With r2SCAN+rVV10, with faces that a learned potential relaxed and DFT didn't, we obtain for melonite (nickel ditelluride) (face: (0 0 1)) a formation energy of a 5 nm nanoparticle from MLIP-relaxed slabs (no DFT relaxation) of -0.143 eV/atom.